Computed values

Compound & Space group & Functional & Calculated E$_{gap}$ [eV] \\
\hline
PbTcCl6 & C2/m & hybrid DFT (HSE06) & 2.82 \\